Computed values

## tetragonal Ti3Rh2Pt in P4/mmm, no. 123
r²SCAN results
E_form: -0.84 eV per atom

## tetragonal La2CuTi3O10 in I-4m2, no. 119
r²SCAN+U results
E_form: -3.18 eV per atom

## Na3Nd2YS6 in C2/m
r²SCAN results
E_form: -2.10 eV per atom

## tetragonal PaF4 in P-421c, no. 114
r²SCAN results
E_form: -4.13 eV per atom

## rhombohedral Rb2HgNpCl6 in R3, no. 146
r²SCAN+U results
E_form: -1.95 eV per atom

## monoclinic K2Cr2O7 in C2/c, no. 15
r²SCAN results
E_form: -2.03 eV per atom
experiment: K2Cr2O7 (P-1): formation enthalpy -488.5 kcal/mol, or -1.926 eV/atom (291 K)

## trigonal PbAlOsO6 in P312, no. 149
r²SCAN results
E_form: -1.71 eV per atom

## cubic CaO in Pm-3m, no. 221
r²SCAN results
E_form: -2.74 eV per atom
experiment: CaO (rock-salt, Fm-3m): formation enthalpy -3.287 eV/atom (298 K)